DFT results

1. hexagonal K<sub>3</sub>Sb<sub>7</sub>O<sub>9</sub>S<sub>3</sub> (P6<sub>3</sub>, no. 173): DFT (r2SCAN) electric field gradient V<sub>zz</sub> at K 3.67 ×10²¹ V/m², asymmetry parameter of the electric field gradient at K 0.49, K NQCC (absolute value) 5.35 MHz, highest NQR transition frequency for K 2.78 MHz, electric field gradient V<sub>zz</sub> at S 12.3 ×10²¹ V/m², asymmetry parameter of the electric field gradient at S 0.19
2. monoclinic Ag<sub>5</sub>Ge<sub>2</sub>Te<sub>7</sub> (C2, no. 5): r²SCAN+rVV10 theoretical energy gap including spin-orbit interaction 0.00 eV
3. cubic Laves phase Pt<sub>2</sub>Eu: DFT (r2SCAN) Re(ε) at 633 nm -4.4, Im(ε) at 633 nm 27
4. monoclinic Ni<sub>8</sub>Co<sub>2</sub>Ge (C2/m, no. 12): DFT (r2SCAN) average atomic basin volume of cobalt from Bader analysis 10.4 Å3, average atomic basin volume of nickel from Bader analysis 10.7 Å3, average atomic basin volume of germanium from Bader analysis 12.4 Å3
5. samsonite (MnAg<sub>4</sub>Sb<sub>2</sub>S<sub>6</sub>): DFT (r2SCAN) linear pressure coefficient of E<sub>g</sub> -91.3 meV/GPa, theoretical volume deformation potential of the band gap a<sub>V</sub> 3.88 eV, theoretical hydrostatic deformation potential of the lowest direct gap (dE/d ln V) 3.91 eV, fractional change in magnetic moment per fractional change in volume 0.08, hydrostatic bulk modulus 42.5 GPa
6. Ca2La2Ru (P4/mmm): DFT (r2SCAN) Ru NQCC (absolute value) 120 MHz, highest NQR transition frequency for Ru 36.1 MHz
7. hexagonal LuRbTe<sub>2</sub> (P6<sub>3</sub>/mmc, no. 194): r²SCAN+rVV10 Lu–Te nearest-neighbor distance 3.04 Å, Rb–Te nearest-neighbor distance 3.60 Å
8. cubic RhNiF<sub>6</sub> (Fm-3m, no. 225): r²SCAN+U opposite-spin valence band edge below the VBM 0.29 eV, absolute difference between majority- and minority-spin CBM energies 1.35 eV
9. Sc6AsSe5 (C2/m): DFT (r2SCAN) theoretical E<sub>g</sub> 0.00 eV
10. hexagonal Ba<sub>4</sub>Sb<sub>2</sub>O<sub>9</sub> (P6<sub>3</sub>/mmc, no. 194): DFT (r2SCAN) Sb–O nearest-neighbor distance 1.91 Å, Ba–O nearest-neighbor distance 2.58 Å
11. trigonal boron monoselenide (P-3m1, no. 164): r²SCAN+rVV10 shear modulus μ 33.8 GPa, Young's modulus (Y) 82.5 GPa, Poisson ratio (ν) 0.22, crystal density 4.53 g/cm³, hydrostatic bulk modulus 27.6 GPa, universal anisotropy index A^U 19
12. monoclinic MgSc<sub>4</sub>O (C2/c, no. 15): DFT (r2SCAN) O NQCC (absolute value) 0.403 MHz, highest NQR transition frequency for O 0.120 MHz
13. orthorhombic ZrNa<sub>2</sub>Rb<sub>2</sub>Te<sub>4</sub> (C222, no. 21): r²SCAN+rVV10 m*<sub>DOS</sub> (electrons) 2.1 m0, conduction-band effective DOS at room temperature 7.7e+19 per cm³, CB1–CB2 separation 0.06 eV, m<sub>h</sub> 0.95 m0, m*<sub>DOS</sub>,h 0.95 m0, 300 K effective density of valence-band states N<sub>V</sub> 2.3e+19 per cm³
14. CrMnRu4Ga2 (P4/mmm): DFT (r2SCAN) Mn–Ru nearest-neighbor distance 2.58 Å, Ru–Ga nearest-neighbor distance 2.58 Å, Cr–Ru nearest-neighbor distance 2.59 Å
15. LaScSi3 (Cmcm): DFT (r2SCAN) ε<sub>2</sub> at 3 eV excluding the intraband (Drude) term 12, ε<sub>2</sub> at 5 eV excluding the intraband (Drude) term 9.3
16. rhombohedral Cr<sub>3</sub>PdTe<sub>8</sub> (R-3m, no. 166): r²SCAN+rVV10 tellurium 5p occupation number per atom 4.2, occupied Te 5p band centre relative to E<sub>F</sub> -2.54 eV
17. orthorhombic K<sub>4</sub>P<sub>2</sub>Se<sub>6</sub>·4H<sub>2</sub>O (Cmce, no. 64): DFT (r2SCAN) conduction-band effective mass 0.69 m0
18. orthorhombic Nd<sub>2</sub>SiO<sub>4</sub>Se (Pbcm, no. 57): DFT (r2SCAN) volume 15.4 Å³/atom
19. tetragonal PdMg<sub>3</sub>Y<sub>4</sub> (P4/mmm, no. 123): DFT (r2SCAN) elastic stiffness C11 84.5 GPa, elastic stiffness C12 38.7 GPa, elastic stiffness C13 41.2 GPa, elastic stiffness C33 58.1 GPa, elastic stiffness C44 29.2 GPa, elastic stiffness C66 39.6 GPa
20. monoclinic CaNTe (P2<sub>1</sub>/c, no. 14): r²SCAN+rVV10 formation energy relative to the convex hull 102 meV/atom, E<sub>coh</sub> 4.37 eV per atom, crystal density 3.40 g/cm³, SOC-corrected formation energy -1.192 eV per atom
21. monoclinic C<sub>10</sub>H<sub>8</sub>Br<sub>2</sub>Cl<sub>2</sub>CuN<sub>2</sub> (P2<sub>1</sub>/c, no. 14): r²SCAN+rVV10 nitrogen 2p occupation number per atom 3.5, normalized first moment of the occupied N 2p projected density of states about the VBM -5.50 eV, hydrogen 1s occupation number per atom 0.7, normalized first moment of the occupied H 1s projected density of states about the VBM -6.61 eV, copper 3d occupation number per atom 9.4, normalized first moment of the occupied Cu 3d projected density of states about the VBM -2.27 eV
22. tetragonal FeCeSi (P4/nmm, no. 129): DFT (r2SCAN) Fe–Si nearest-neighbor distance 2.36 Å, Ce–Fe nearest-neighbor distance 2.95 Å
23. orthorhombic RbCsHI<sub>3</sub> (Cmcm, no. 63): r²SCAN+rVV10 average Cs Bader charge 0.83 e, average Rb Bader charge 0.83 e, average H Bader charge 0.09 e, average I Bader charge -0.58 e
24. orthorhombic LiLuC<sub>2</sub>N<sub>4</sub> (Pbcn, no. 60): DFT (r2SCAN) conduction-band effective mass 1.40 m0